First-principles data

| crystal | symmetry | system | theory | remark | result |
|---|---|---|---|---|---|
| La3In5 | Cmcm | Sn substituting for In (site 3 of 3), 1 in 20 | HSE06 | - | density of states within about 0.4 eV of the Fermi level 0.547 states/eV per atom |
| MoWCo3Pt4 | Cm | - | LDA | - | magnetic moment 0.3 μB/atom |
| Ti5Ir6Zn | C2/m | point defect Zn_Ti× (site 3 of 3), 24-atom cell | HSE06 | - | density of states within about 0.4 eV of the Fermi level 0.302 states/eV per atom |
| Ta2W3MoN6 | P3m1 | neutral Ta-on-Mo antisite, 48-atom cell, from the pure elements | rMS-RPBEl | doubtful: it includes the strain energy of another functional's geometry | formation energy -1.3 eV |
| Ba2Au3Sn4As | P-4m2 | point defect V_Ba×, 30-atom cell, from the pure elements | LDA | doubtful: it includes the strain energy of another functional's geometry | formation energy 4.4 eV |
| Ti2Si3 | Fmmm | V substituting for Ti (11-fold site), 1 in 12 | HSE06 | - | density of states within about 0.4 eV of the Fermi level 0.286 states/eV per atom |
| Cs4RbCuSb2 | R-3m | (10-10)-oriented surface, 9.1 Å film | r²SCAN | - | mean distance to the nearest neighbour 3.266 Å; distance between the film's outermost nuclei 12.02 Å; shortest distance between two atoms 2.492 Å |
| NbW6CN6 | P3m1 | point defect As_N (site 4 of 6), 16.7% As | GGA-PBEsol | - | density of states within about 0.4 eV of the Fermi level 0.406 states/eV per atom |
| Sr6Au9Ag3Al10Cd2 | P2 | close pair | BEEF-vdW | - | density of states within about 0.4 eV of the Fermi level 0.476 states/eV per atom |
| MnFe2Ni | P-6m2 | point defect Fe_Ni×, 36-atom cell | r²SCAN | - | density of states within about 0.4 eV of the Fermi level 0.899 states/eV per atom; spin polarisation near the Fermi level -62.89 %; largest spin moment on one atom 3.585 μB |
| CsAlH2 | Cmcm | (100)-oriented surface, 5.9 Å film | HSE06 | - | computed smallest direct gap 0.896 eV |
| Ag2Al2SSe3 | C2 | (100)-oriented surface, 10.8 Å film | rVV10 | - | ionization potential 6.3 eV |
| Pt3NiAl5 | P3m1 | (11-20)-oriented surface, 6.2 Å film | GGA-PBEsol | - | surface energy 1.5 J/m2 |
| V4Mo3 | R-3m | neutral Mo vacancy (next to 8 V), 28-atom cell | GGA-PBEsol | - | density of states within about 0.4 eV of the Fermi level 0.964 states/eV per atom |
| In5AlP4As2 | Pm | point defect P_As× (next to 2 Al and 2 In), 24-atom cell, from the pure elements | WC | doubtful: it includes the strain energy of another functional's geometry | formation energy 0.0 eV |
| Nb6AlGaC2 | Amm2 | - | r²SCAN | - | formation energy -0.6 eV/atom |
| Ti2PBi | P63/mmc | - | GGA-PBEsol | - | lowest optical phonon at the zone centre (negative if imaginary) 71.08 cm⁻¹ |
| Li2MgZrSeS3 | Pm | - | HSE06 | doubtful: it includes the strain energy of another functional's geometry | formation energy -1.6 eV/atom |
| TaWGe | P31m | Nb substituting for Ta, 1 in 9 | HSE06 | - | substitution energy -0.2 eV |
| MgZrPtPd | F-43m | (110)-oriented surface, 13.7 Å film | EAM (force field) | - | surface energy 1.4 J/m2 |
| Ba3Mg2In7 | C2/m | point defect V_In× (6-fold site), 36-atom cell | vdW-DF | - | density of states within about 0.4 eV of the Fermi level 0.488 states/eV per atom |
| CsRbAg6Te4 | C2/m | - | HSE06 | - | bulk modulus 9 GPa |
| LaPbO2Cl | P21/m | (001)-oriented surface, 15.8 Å film | GGA-PBEsol | - | ionization potential 5.2 eV |
| Rb2LiCoCl6 | P-3m1 | (11-20)-oriented surface, 13.7 Å film | r²SCAN | - | ionization potential 6.5 eV |